DFT results

We ran r2SCAN on La2PdN (space group Cmcm) and found that its field gradient Vzz (N) is -2.55 ×10²¹ V/m², its field gradient's asymmetry (N) is 0.04, its quadrupole coupling size (N) is 1.26 MHz and its highest NQR line (N) is 0.961 MHz.
When Mg5Ni6Ga (space group Immm) is calculated with r2SCAN, the field gradient Vzz (Ga) is -0.61 ×10²¹ V/m², the field gradient's asymmetry (Ga) is 0.08, the quadrupole coupling size (Ga) is 2.54 MHz and the highest NQR line (Ga) is 1.27 MHz.
We ran r²SCAN+rVV10 on CmPSe4 (space group P-1) and found that its field gradient Vzz (P) is -1.66 ×10²¹ V/m² and its field gradient's asymmetry (P) is 0.48.
We ran r2SCAN on SrPdAg3 (space group P21/m) and found that its field gradient Vzz (Sr) is -4.66 ×10²¹ V/m², its field gradient's asymmetry (Sr) is 0.91, its quadrupole coupling size (Sr) is 34.3 MHz, its highest NQR line (Sr) is 5.32 MHz, its field gradient Vzz (Pd) is 8.51 ×10²¹ V/m² and its field gradient's asymmetry (Pd) is 0.65.
When CaEuAu2In4 (space group Amm2) is calculated with r2SCAN, the field gradient Vzz (Ca) is 1.77 ×10²¹ V/m², the field gradient's asymmetry (Ca) is 0.72, the quadrupole coupling size (Ca) is 1.75 MHz, the highest NQR line (Ca) is 0.353 MHz, the field gradient Vzz (Eu) is 9.90 ×10²¹ V/m² and the field gradient's asymmetry (Eu) is 0.66.
We ran r²SCAN+rVV10 on CH3NH3SnCl3 (space group Pm) and found that its field gradient Vzz (N) is 1.46 ×10²¹ V/m², its field gradient's asymmetry (N) is 0.51, its quadrupole coupling size (N) is 0.720 MHz, its highest NQR line (N) is 0.632 MHz, its field gradient Vzz (Sn) is -10.3 ×10²¹ V/m² and its field gradient's asymmetry (Sn) is 0.14.
When Mg3ZrCo8 (space group P3m1) is calculated with r2SCAN, the field gradient Vzz (Zr) is -1.80 ×10²¹ V/m², the field gradient's asymmetry (Zr) is 0.00, the quadrupole coupling size (Zr) is 7.68 MHz and the highest NQR line (Zr) is 2.30 MHz.
When SrCu4AsP2 (space group P4/mmm) is calculated with r2SCAN, the field gradient Vzz (Sr) is -0.26 ×10²¹ V/m², the field gradient's asymmetry (Sr) is 0.00, the quadrupole coupling size (Sr) is 1.95 MHz, the highest NQR line (Sr) is 0.325 MHz, the field gradient Vzz (Cu) is -0.43 ×10²¹ V/m² and the field gradient's asymmetry (Cu) is 0.34.
When TlScI4 (space group C2/m) is calculated with r²SCAN+rVV10, the field gradient Vzz (Tl) is -8.84 ×10²¹ V/m², the field gradient's asymmetry (Tl) is 0.43, the field gradient Vzz (Sc) is -2.72 ×10²¹ V/m², the field gradient's asymmetry (Sc) is 0.15, the quadrupole coupling size (Sc) is 14.5 MHz and the highest NQR line (Sc) is 3.10 MHz.
When MnPd5Cu6 (space group Immm) is calculated with r2SCAN, the field gradient Vzz (Mn) is 2.88 ×10²¹ V/m², the field gradient's asymmetry (Mn) is 0.32, the quadrupole coupling size (Mn) is 23.0 MHz and the highest NQR line (Mn) is 6.76 MHz.
We ran r2SCAN on BaZrSi2O7 (space group P21/c) and found that its field gradient Vzz (Ba) is 9.34 ×10²¹ V/m², its field gradient's asymmetry (Ba) is 0.88, its quadrupole coupling size (Ba) is 53.3 MHz, its highest NQR line (Ba) is 29.9 MHz, its field gradient Vzz (Zr) is -4.30 ×10²¹ V/m² and its field gradient's asymmetry (Zr) is 0.22.
We ran r²SCAN+U+rVV10 on (NH4)2CrF6 (space group P-3m1) and found that its field gradient Vzz (N) is 0.37 ×10²¹ V/m², its field gradient's asymmetry (N) is 0.00, its quadrupole coupling size (N) is 0.183 MHz, its highest NQR line (N) is 0.137 MHz, its field gradient Vzz (Cr) is 11.1 ×10²¹ V/m² and its field gradient's asymmetry (Cr) is 0.00.